Calculated properties

We ran LAK on r2SCAN geometries on a Zn atom (bonded to 4 O; 2.54 Å from the defect) at interstitial H (charge +1; as a hydroxyl; nearest metals Zn at 2.5 Å, In at 2.6 Å, Ga at 2.9 Å, Zn at 2.9 Å and Zn at 3.1 Å) in melt-quenched amorphous InGaZnO4 (quench rate 3 K/ps) (remark: such values missed their lab check; a learned potential made the glass; includes a lasting rearrangement of the glass) and found that its electric quadrupole interaction constant C_Q(⁶⁷Zn) is 27.3 MHz.